Relaxed structures from a DFT study of these cases:
- a 2-atom Zn cluster on bare Ge(100), with buckled dimers (p(2×2))
- a single Zn adatom on bare Ge(100), with buckled dimers (p(2×2))
- a 3-atom Zn cluster on bare Ge(100), with buckled dimers (p(2×2))
- a 4-atom Zn cluster on bare Ge(100), with buckled dimers (p(2×2))
- a 5-atom Zn cluster on bare Ge(100), with buckled dimers (p(2×2))
- a 6-atom Zn cluster on bare Ge(100), with buckled dimers (p(2×2))

They can include metastable forms and reference structures, such as a clean host or a free molecule. Learned potentials proposed many of the starting structures, and made any amorphous part.

A slab (Ge56H16Zn6), relaxed in r2SCAN+rVV10 with the first 32 atoms held:
78
Lattice="11.3135 0 0 0 11.3135 0 0 0 28.2" pbc="T T F"
H 3.683 0.842 2.007
H 9.322 0.855 2
H 4.815 1.974 2.007
H 10.459 1.992 2
H 0.855 3.665 2
H 6.499 3.683 2.007
H 1.992 4.802 2
H 7.63 4.815 2.007
H 3.665 6.512 2
H 9.34 6.499 2.007
H 4.802 7.648 2
H 10.472 7.63 2.007
H 0.842 9.34 2.007
H 6.512 9.322 2
H 1.974 10.472 2.007
H 7.648 10.459 2
Ge 2.828 0 2.938
Ge 8.485 0 2.938
Ge 0 2.828 2.938
Ge 5.657 2.828 2.938
Ge 2.828 5.657 2.938
Ge 8.485 5.657 2.938
Ge 0 8.485 2.938
Ge 5.657 8.485 2.938
Ge 1.414 1.414 4.352
Ge 7.071 1.414 4.352
Ge 4.243 4.242 4.352
Ge 9.899 4.242 4.352
Ge 1.414 7.071 4.352
Ge 7.071 7.071 4.352
Ge 4.243 9.899 4.352
Ge 9.899 9.899 4.352
Ge 0.011 0.005 5.758
Ge 5.639 0.019 5.758
Ge 8.495 2.833 5.758
Ge 2.786 2.87 5.779
Ge 0.039 5.618 5.779
Ge 5.65 5.648 5.758
Ge 2.821 8.475 5.758
Ge 8.498 8.471 5.758
Ge 4.213 1.443 7.125
Ge 7.072 4.241 7.148
Ge 9.924 7.045 7.123
Ge 10.018 1.526 7.179
Ge 4.13 6.956 7.18
Ge 1.416 9.897 7.152
Ge 7.068 9.901 7.158
Ge 1.414 4.243 7.327
Ge 2.799 0.058 8.525
Ge 8.576 0.093 8.521
Ge 5.595 2.863 8.523
Ge 8.548 5.621 8.521
Ge 0.029 8.424 8.523
Ge 5.561 8.397 8.524
Ge 0.018 2.843 8.852
Ge 2.814 5.639 8.852
Ge 7.094 1.545 9.908
Ge 7.043 6.936 9.905
Ge 4.112 9.876 9.924
Ge 10.034 9.928 9.919
Zn 7.082 9.895 10.046
Ge 1.568 1.391 10.211
Ge 4.267 4.093 10.217
Ge 9.878 4.39 10.213
Ge 1.262 7.091 10.206
Ge 5.404 0.265 11.402
Ge 8.747 8.211 11.408
Ge 7.981 3.321 11.487
Ge 6.163 5.165 11.499
Ge 2.325 8.981 11.489
Ge 0.499 10.815 11.5
Ge 3.439 2.219 11.699
Ge 10.71 6.259 11.696
Zn 7.934 1.177 12.615
Zn 6.264 7.324 12.605
Zn 4.457 8.946 12.627
Zn 7.059 9.909 12.563
Zn 9.663 10.784 12.617

A slab (Ge56H16Zn6), relaxed in r2SCAN+rVV10 with the first 32 atoms held:
78
Lattice="11.3135 0 0 0 11.3135 0 0 0 28.2" pbc="T T F"
H 3.683 0.842 2.007
H 9.322 0.855 2
H 4.815 1.974 2.007
H 10.459 1.992 2
H 0.855 3.665 2
H 6.499 3.683 2.007
H 1.992 4.802 2
H 7.63 4.815 2.007
H 3.665 6.512 2
H 9.34 6.499 2.007
H 4.802 7.648 2
H 10.472 7.63 2.007
H 0.842 9.34 2.007
H 6.512 9.322 2
H 1.974 10.472 2.007
H 7.648 10.459 2
Ge 2.828 0 2.938
Ge 8.485 0 2.938
Ge 0 2.828 2.938
Ge 5.657 2.828 2.938
Ge 2.828 5.657 2.938
Ge 8.485 5.657 2.938
Ge 0 8.485 2.938
Ge 5.657 8.485 2.938
Ge 1.414 1.414 4.352
Ge 7.071 1.414 4.352
Ge 4.243 4.242 4.352
Ge 9.899 4.242 4.352
Ge 1.414 7.071 4.352
Ge 7.071 7.071 4.352
Ge 4.243 9.899 4.352
Ge 9.899 9.899 4.352
Ge 11.28 0.011 5.764
Ge 8.489 2.798 5.758
Ge 2.814 2.865 5.763
Ge 0.027 5.655 5.757
Ge 5.622 5.654 5.759
Ge 2.846 8.445 5.755
Ge 8.484 8.523 5.759
Ge 5.694 11.299 5.755
Ge 4.294 1.452 7.086
Ge 7.04 4.213 7.107
Ge 9.926 7.104 7.107
Ge 1.379 9.845 7.086
Ge 9.877 1.412 7.244
Ge 1.414 4.267 7.244
Ge 4.211 7.024 7.245
Ge 7.115 9.934 7.245
Ge 2.813 0.015 8.327
Ge 8.468 5.674 8.38
Ge 5.667 2.8 8.579
Ge 11.246 2.896 8.632
Ge 5.703 8.438 8.571
Ge 0.028 8.474 8.579
Ge 8.498 0.03 8.786
Ge 2.798 5.643 8.787
Ge 1.461 1.368 9.808
Ge 4.199 9.943 9.758
Ge 9.757 4.386 9.948
Ge 7.154 6.987 9.925
Ge 4.323 4.17 10.11
Ge 9.971 9.818 10.11
Ge 7.093 1.574 10.193
Ge 1.253 7.047 10.193
Ge 5.111 0.405 11.241
Ge 2.422 9.031 11.239
Ge 3.216 2.259 11.333
Ge 0.568 10.927 11.331
Ge 6.177 5.203 11.388
Ge 8.938 7.965 11.388
Ge 8.105 3.406 11.624
Ge 10.736 6.035 11.626
Zn 7.002 8.947 12.449
Zn 0.928 1.903 12.544
Zn 10.52 3.616 12.537
Zn 5.198 7.139 12.451
Zn 4.56 9.58 12.535
Zn 2.766 0.055 12.8

A slab (Ge56H16Zn6), relaxed in r2SCAN+rVV10 with the first 32 atoms held:
78
Lattice="11.3135 0 0 0 11.3135 0 0 0 28.2" pbc="T T F"
H 3.683 0.842 2.007
H 9.322 0.855 2
H 4.815 1.974 2.007
H 10.459 1.992 2
H 0.855 3.665 2
H 6.499 3.683 2.007
H 1.992 4.802 2
H 7.63 4.815 2.007
H 3.665 6.512 2
H 9.34 6.499 2.007
H 4.802 7.648 2
H 10.472 7.63 2.007
H 0.842 9.34 2.007
H 6.512 9.322 2
H 1.974 10.472 2.007
H 7.648 10.459 2
Ge 2.828 0 2.938
Ge 8.485 0 2.938
Ge 0 2.828 2.938
Ge 5.657 2.828 2.938
Ge 2.828 5.657 2.938
Ge 8.485 5.657 2.938
Ge 0 8.485 2.938
Ge 5.657 8.485 2.938
Ge 1.414 1.414 4.352
Ge 7.071 1.414 4.352
Ge 4.243 4.242 4.352
Ge 9.899 4.242 4.352
Ge 1.414 7.071 4.352
Ge 7.071 7.071 4.352
Ge 4.243 9.899 4.352
Ge 9.899 9.899 4.352
Ge 11.311 0.004 5.75
Ge 5.653 5.659 5.75
Ge 5.627 0.03 5.76
Ge 8.503 2.816 5.758
Ge 2.78 2.877 5.768
Ge 0.048 5.608 5.768
Ge 2.841 8.467 5.758
Ge 8.481 8.489 5.76
Ge 4.197 1.46 7.129
Ge 7.075 4.242 7.12
Ge 9.926 7.045 7.09
Ge 1.415 9.895 7.12
Ge 9.987 1.475 7.207
Ge 4.181 6.983 7.207
Ge 7.052 9.918 7.181
Ge 1.418 4.239 7.331
Ge 2.747 0.077 8.496
Ge 5.581 2.91 8.496
Ge 8.59 5.59 8.475
Ge 0.068 8.38 8.475
Ge 8.495 0.095 8.583
Ge 5.562 8.475 8.582
Ge 0.024 2.804 8.822
Ge 2.854 5.632 8.823
Ge 7.012 1.571 9.925
Ge 7.059 6.856 9.865
Ge 10.116 9.911 9.865
Ge 4.085 9.956 9.925
Zn 7.519 9.453 10.145
Ge 1.552 1.375 10.218
Ge 4.283 4.106 10.218
Ge 9.876 4.333 10.153
Ge 1.324 7.094 10.152
Ge 5.189 0.466 11.305
Ge 2.314 8.989 11.449
Ge 7.981 3.345 11.45
Ge 6.135 5.213 11.565
Ge 10.872 6.099 11.609
Ge 9.059 7.913 11.578
Ge 0.444 10.836 11.564
Ge 3.349 2.309 11.738
Zn 6.573 7.554 12.443
Zn 9.419 10.398 12.443
Zn 6.725 10.247 12.486
Zn 8.075 1.179 12.553
Zn 4.479 8.897 12.552

A slab (Ge56H16Zn6), relaxed in r2SCAN+rVV10 with the first 32 atoms held:
78
Lattice="11.3135 0 0 0 11.3135 0 0 0 28.2" pbc="T T F"
H 3.683 0.842 2.007
H 9.322 0.855 2
H 4.815 1.974 2.007
H 10.459 1.992 2
H 0.855 3.665 2
H 6.499 3.683 2.007
H 1.992 4.802 2
H 7.63 4.815 2.007
H 3.665 6.512 2
H 9.34 6.499 2.007
H 4.802 7.648 2
H 10.472 7.63 2.007
H 0.842 9.34 2.007
H 6.512 9.322 2
H 1.974 10.472 2.007
H 7.648 10.459 2
Ge 2.828 0 2.938
Ge 8.485 0 2.938
Ge 0 2.828 2.938
Ge 5.657 2.828 2.938
Ge 2.828 5.657 2.938
Ge 8.485 5.657 2.938
Ge 0 8.485 2.938
Ge 5.657 8.485 2.938
Ge 1.414 1.414 4.352
Ge 7.071 1.414 4.352
Ge 4.243 4.242 4.352
Ge 9.899 4.242 4.352
Ge 1.414 7.071 4.352
Ge 7.071 7.071 4.352
Ge 4.243 9.899 4.352
Ge 9.899 9.899 4.352
Ge 2.831 2.838 5.754
Ge 8.467 2.846 5.755
Ge 0.004 5.665 5.755
Ge 5.612 5.701 5.772
Ge 2.873 8.44 5.773
Ge 8.475 8.482 5.755
Ge 0.018 11.295 5.756
Ge 5.648 11.309 5.756
Ge 4.239 1.417 7.145
Ge 7.037 4.277 7.117
Ge 9.896 7.075 7.145
Ge 1.447 9.867 7.118
Ge 9.898 1.415 7.152
Ge 1.521 4.353 7.182
Ge 6.96 9.793 7.182
Ge 4.243 7.07 7.332
Ge 0.084 2.922 8.524
Ge 5.611 2.901 8.509
Ge 8.412 5.703 8.509
Ge 0.071 8.444 8.511
Ge 2.869 11.243 8.511
Ge 8.391 11.229 8.524
Ge 2.842 5.675 8.845
Ge 5.639 8.471 8.845
Ge 1.554 1.436 9.896
Ge 6.928 1.403 9.897
Ge 9.91 4.386 9.897
Ge 9.878 9.759 9.895
Zn 9.903 1.41 10.015
Ge 4.396 4.215 10.212
Ge 7.098 6.918 10.213
Ge 1.383 7.228 10.213
Ge 4.085 9.93 10.213
Ge 8.226 3.088 11.363
Ge 0.267 11.046 11.372
Ge 5.146 0.501 11.486
Ge 3.331 2.335 11.495
Ge 10.812 6.166 11.486
Ge 8.978 7.982 11.495
Ge 6.248 5.065 11.725
Ge 2.239 9.074 11.73
Zn 9.888 1.426 12.54
Zn 7.312 0.537 12.577
Zn 1.15 2.246 12.563
Zn 10.774 4.001 12.577
Zn 9.069 10.164 12.563

A slab (Ge56H16Zn6), relaxed in PBEsol with the first 32 atoms held:
78
Lattice="11.3135 0 0 0 11.3135 0 0 0 28.2" pbc="T T F"
H 3.683 0.842 2.007
H 9.322 0.855 2
H 4.815 1.974 2.007
H 10.459 1.992 2
H 0.855 3.665 2
H 6.499 3.683 2.007
H 1.992 4.802 2
H 7.63 4.815 2.007
H 3.665 6.512 2
H 9.34 6.499 2.007
H 4.802 7.648 2
H 10.472 7.63 2.007
H 0.842 9.34 2.007
H 6.512 9.322 2
H 1.974 10.472 2.007
H 7.648 10.459 2
Ge 2.828 0 2.938
Ge 8.485 0 2.938
Ge 0 2.828 2.938
Ge 5.657 2.828 2.938
Ge 2.828 5.657 2.938
Ge 8.485 5.657 2.938
Ge 0 8.485 2.938
Ge 5.657 8.485 2.938
Ge 1.414 1.414 4.352
Ge 7.071 1.414 4.352
Ge 4.243 4.242 4.352
Ge 9.899 4.242 4.352
Ge 1.414 7.071 4.352
Ge 7.071 7.071 4.352
Ge 4.243 9.899 4.352
Ge 9.899 9.899 4.352
Ge 11.28 0.011 5.768
Ge 8.488 2.798 5.764
Ge 2.815 2.863 5.77
Ge 0.026 5.655 5.76
Ge 5.62 5.655 5.764
Ge 2.845 8.447 5.761
Ge 8.484 8.521 5.762
Ge 5.693 11.298 5.76
Ge 4.281 1.436 7.103
Ge 7.019 4.196 7.12
Ge 9.913 7.09 7.116
Ge 1.357 9.827 7.099
Ge 9.871 1.403 7.254
Ge 1.407 4.261 7.251
Ge 4.199 7.016 7.255
Ge 7.114 9.931 7.252
Ge 2.793 11.309 8.345
Ge 8.449 5.664 8.392
Ge 5.652 2.784 8.608
Ge 11.233 2.897 8.646
Ge 5.705 8.427 8.574
Ge 0.011 8.46 8.599
Ge 8.49 0.028 8.803
Ge 2.785 5.642 8.8
Ge 1.467 1.384 9.827
Ge 4.218 9.946 9.773
Ge 7.154 6.992 9.949
Ge 9.755 4.389 9.969
Ge 4.319 4.18 10.132
Ge 9.963 9.819 10.135
Ge 7.105 1.587 10.223
Ge 1.24 7.042 10.216
Ge 2.43 9.028 11.245
Ge 5.115 0.413 11.255
Ge 0.574 10.924 11.341
Ge 3.223 2.263 11.36
Ge 6.185 5.201 11.412
Ge 8.946 7.955 11.415
Ge 8.114 3.418 11.665
Ge 10.728 6.025 11.66
Zn 5.159 7.133 12.443
Zn 6.978 8.925 12.435
Zn 0.935 1.881 12.561
Zn 10.542 3.61 12.558
Zn 4.551 9.579 12.554
Zn 2.768 0.048 12.816

A slab (Ge56H16Zn6), relaxed in rev-vdW-DF2 with the first 32 atoms held:
78
Lattice="11.3135 0 0 0 11.3135 0 0 0 28.2" pbc="T T F"
H 3.683 0.842 2.007
H 9.322 0.855 2
H 4.815 1.974 2.007
H 10.459 1.992 2
H 0.855 3.665 2
H 6.499 3.683 2.007
H 1.992 4.802 2
H 7.63 4.815 2.007
H 3.665 6.512 2
H 9.34 6.499 2.007
H 4.802 7.648 2
H 10.472 7.63 2.007
H 0.842 9.34 2.007
H 6.512 9.322 2
H 1.974 10.472 2.007
H 7.648 10.459 2
Ge 2.828 0 2.938
Ge 8.485 0 2.938
Ge 0 2.828 2.938
Ge 5.657 2.828 2.938
Ge 2.828 5.657 2.938
Ge 8.485 5.657 2.938
Ge 0 8.485 2.938
Ge 5.657 8.485 2.938
Ge 1.414 1.414 4.352
Ge 7.071 1.414 4.352
Ge 4.243 4.242 4.352
Ge 9.899 4.242 4.352
Ge 1.414 7.071 4.352
Ge 7.071 7.071 4.352
Ge 4.243 9.899 4.352
Ge 9.899 9.899 4.352
Ge 11.283 0.01 5.8
Ge 8.489 2.8 5.793
Ge 2.817 2.86 5.8
Ge 0.026 5.655 5.793
Ge 5.624 5.655 5.794
Ge 2.843 8.451 5.791
Ge 8.485 8.519 5.794
Ge 5.69 11.3 5.79
Ge 4.297 1.452 7.166
Ge 7.043 4.216 7.18
Ge 9.925 7.101 7.181
Ge 1.375 9.845 7.167
Ge 9.884 1.417 7.308
Ge 1.409 4.258 7.307
Ge 4.211 7.03 7.304
Ge 7.113 9.933 7.305
Ge 2.812 0.016 8.45
Ge 8.467 5.675 8.502
Ge 5.673 2.801 8.691
Ge 11.241 2.9 8.747
Ge 5.703 8.441 8.669
Ge 0.025 8.471 8.693
Ge 8.498 0.03 8.866
Ge 2.797 5.645 8.861
Ge 4.201 9.937 9.914
Ge 1.459 1.376 9.965
Ge 9.761 4.386 10.107
Ge 7.144 7 10.072
Ge 4.315 4.187 10.231
Ge 9.953 9.825 10.24
Ge 7.114 1.566 10.324
Ge 1.259 7.023 10.32
Ge 5.121 0.41 11.406
Ge 2.425 9.007 11.408
Ge 3.208 2.289 11.51
Ge 6.176 5.2 11.543
Ge 0.552 10.928 11.501
Ge 8.945 7.959 11.551
Ge 8.106 3.391 11.802
Ge 10.76 6.026 11.814
Zn 5.17 7.111 12.69
Zn 7.021 8.963 12.681
Zn 0.929 1.9 12.779
Zn 10.514 3.615 12.791
Zn 4.56 9.58 12.766
Zn 2.767 0.055 13.044

A slab (Ge56H16Zn6), relaxed in PBEsol with the first 32 atoms held:
78
Lattice="11.3135 0 0 0 11.3135 0 0 0 28.2" pbc="T T F"
H 3.683 0.842 2.007
H 9.322 0.855 2
H 4.815 1.974 2.007
H 10.459 1.992 2
H 0.855 3.665 2
H 6.499 3.683 2.007
H 1.992 4.802 2
H 7.63 4.815 2.007
H 3.665 6.512 2
H 9.34 6.499 2.007
H 4.802 7.648 2
H 10.472 7.63 2.007
H 0.842 9.34 2.007
H 6.512 9.322 2
H 1.974 10.472 2.007
H 7.648 10.459 2
Ge 2.828 0 2.938
Ge 8.485 0 2.938
Ge 0 2.828 2.938
Ge 5.657 2.828 2.938
Ge 2.828 5.657 2.938
Ge 8.485 5.657 2.938
Ge 0 8.485 2.938
Ge 5.657 8.485 2.938
Ge 1.414 1.414 4.352
Ge 7.071 1.414 4.352
Ge 4.243 4.242 4.352
Ge 9.899 4.242 4.352
Ge 1.414 7.071 4.352
Ge 7.071 7.071 4.352
Ge 4.243 9.899 4.352
Ge 9.899 9.899 4.352
Ge 2.835 2.833 5.76
Ge 8.467 2.846 5.761
Ge 0.004 5.664 5.76
Ge 5.611 5.702 5.778
Ge 2.88 8.434 5.778
Ge 8.479 8.478 5.761
Ge 0.023 11.29 5.76
Ge 5.649 11.308 5.76
Ge 7.035 4.276 7.13
Ge 1.45 9.857 7.129
Ge 4.24 1.411 7.162
Ge 9.899 1.408 7.158
Ge 1.526 4.355 7.187
Ge 9.895 7.068 7.163
Ge 6.952 9.781 7.188
Ge 4.242 7.064 7.346
Ge 0.085 2.91 8.523
Ge 5.612 2.901 8.533
Ge 8.408 5.696 8.538
Ge 0.076 8.436 8.533
Ge 2.872 11.231 8.534
Ge 8.396 11.224 8.522
Ge 2.842 5.667 8.863
Ge 5.639 8.464 8.863
Ge 1.557 1.442 9.91
Ge 6.928 1.378 9.911
Ge 9.932 4.38 9.915
Ge 9.867 9.753 9.909
Zn 9.903 1.405 10.033
Ge 4.394 4.213 10.241
Ge 7.093 6.914 10.243
Ge 1.391 7.221 10.24
Ge 4.088 9.917 10.242
Ge 8.203 3.101 11.389
Ge 0.28 11.029 11.39
Ge 5.155 0.492 11.521
Ge 3.331 2.325 11.525
Ge 10.819 6.159 11.523
Ge 8.982 7.978 11.523
Ge 6.272 5.034 11.726
Ge 2.214 9.093 11.732
Zn 7.361 0.591 12.546
Zn 1.122 2.218 12.544
Zn 10.717 3.949 12.536
Zn 9.099 10.187 12.543
Zn 9.896 1.412 12.555

A slab (Ge56H16Zn6), relaxed in rev-vdW-DF2 with the first 32 atoms held:
78
Lattice="11.3135 0 0 0 11.3135 0 0 0 28.2" pbc="T T F"
H 3.683 0.842 2.007
H 9.322 0.855 2
H 4.815 1.974 2.007
H 10.459 1.992 2
H 0.855 3.665 2
H 6.499 3.683 2.007
H 1.992 4.802 2
H 7.63 4.815 2.007
H 3.665 6.512 2
H 9.34 6.499 2.007
H 4.802 7.648 2
H 10.472 7.63 2.007
H 0.842 9.34 2.007
H 6.512 9.322 2
H 1.974 10.472 2.007
H 7.648 10.459 2
Ge 2.828 0 2.938
Ge 8.485 0 2.938
Ge 0 2.828 2.938
Ge 5.657 2.828 2.938
Ge 2.828 5.657 2.938
Ge 8.485 5.657 2.938
Ge 0 8.485 2.938
Ge 5.657 8.485 2.938
Ge 1.414 1.414 4.352
Ge 7.071 1.414 4.352
Ge 4.243 4.242 4.352
Ge 9.899 4.242 4.352
Ge 1.414 7.071 4.352
Ge 7.071 7.071 4.352
Ge 4.243 9.899 4.352
Ge 9.899 9.899 4.352
Ge 2.838 2.829 5.791
Ge 8.474 2.839 5.79
Ge 0.004 5.663 5.792
Ge 5.616 5.698 5.804
Ge 2.878 8.436 5.804
Ge 8.484 8.475 5.791
Ge 0.018 11.295 5.79
Ge 5.65 11.31 5.793
Ge 4.246 1.414 7.227
Ge 9.902 1.411 7.225
Ge 1.525 4.347 7.243
Ge 7.042 4.271 7.182
Ge 9.899 7.067 7.226
Ge 6.966 9.788 7.244
Ge 1.45 9.863 7.181
Ge 4.247 7.066 7.39
Ge 0.084 2.906 8.618
Ge 5.624 2.902 8.623
Ge 8.411 5.689 8.623
Ge 0.086 8.438 8.619
Ge 2.875 11.228 8.619
Ge 8.408 11.229 8.618
Ge 2.85 5.664 8.929
Ge 5.649 8.463 8.93
Ge 1.558 1.433 10.038
Ge 6.939 1.381 10.044
Ge 9.933 4.375 10.043
Ge 9.88 9.755 10.037
Zn 9.914 1.4 10.214
Ge 4.418 4.245 10.348
Ge 7.068 6.895 10.348
Ge 1.421 7.224 10.343
Ge 4.089 9.892 10.343
Ge 8.217 3.097 11.55
Ge 5.158 0.473 11.639
Ge 3.346 2.34 11.634
Ge 10.84 6.156 11.638
Ge 8.973 7.967 11.634
Ge 0.304 11.009 11.55
Ge 6.228 5.086 11.937
Ge 2.274 9.04 11.913
Zn 7.302 0.52 12.83
Zn 9.904 1.41 12.769
Zn 1.186 2.236 12.807
Zn 10.792 4.012 12.829
Zn 9.079 10.128 12.807
